DFT results

Q: What does r²SCAN ΔSCF on r²SCAN+rVV10 geometries give for an F atom (bonded to Al of the surface) of reacted HF (split into F (on Al) and H (on O)) on am-Al2O3 with a surface OH concentration of 7.2 per nm² (coverage 0.90 per nm²) (remark: not checked against measurements; one small patch, and a learned potential made the glass; the surface is metastable, as it has a lower form; other products may be lower)?
A: The EB(F 1s) − EB(F 1s, F bonded to H in HF gas) is -4.39 eV, the initial-state contribution to the fluorine 1s chemical shift from fluorine bonded to hydrogen in HF vapour is -2.06 eV and the final-state contribution to the F 1s core-level shift relative to F bonded to H in gas-phase HF is -2.33 eV.

Q: What does r²SCAN ΔSCF on r²SCAN+rVV10 geometries give for an F atom (bonded to Si of the surface; 0.6 Å below the adsorbate-free surface's top heavy atom) of reacted F2 (split into 2 × F (on Si)) on dried amorphous SiO2 surface with strained, exposed Si and a free OH density of 1.4 nm⁻² (coverage 0.69 per nm²) (remark: not checked against measurements; one small patch, and a learned potential made the glass; the surface is metastable, as it has a lower form; other products may be lower)?
A: The ΔEB(F 1s) relative to F-bound F in F2 gas is -3.93 eV, the ΔBE_initial(F 1s) vs F bonded to F in gas-phase F2 is -2.56 eV and the F 1s final-state shift with respect to F bound to F in gas-phase F2 is -1.37 eV.

Task: estimate the PBEsol ΔSCF on r²SCAN+rVV10 geometries result for an F atom (bonded to 2 Hf of the surface) of reacted ClF3 (split into ClF2 (on Hf) and F (on Hf)) on hydroxylated monoclinic HfO2(-111), with 2.3 terminal OH and 2.3 bridging OH per nm² (coverage 0.76 per nm²) (remark: not checked against measurements; other products may be lower).
Answer: F 1s binding energy minus the mean 1s binding energy of the inequivalent F atoms bonded to Cl in gaseous ClF3 -3.33 eV